Computed values

Q: What does B1WC give for Ba4TeS3 (Pm-3m) (remark: doubtful: it includes the strain energy of another functional's geometry)?
A: The energy of mixing from BaTe and BaS in the Fm-3m structure is 77.27 meV/atom.